Computed values

With PBEsol, we obtain for the Mn_Cu defect in stannite copper cadmium tin selenide (doped with 6.25% manganese) (remark: doubtful: the moment doesn't fit the electron count, so bands are partly filled on this k-mesh) a net spin moment of the cell of 4.75 μB and a largest spin moment on one atom of 4.050 μB. Calculations on a sheet of Co2TeO3Cl2 with r²SCAN-L yield an ionization potential of 6.48 eV.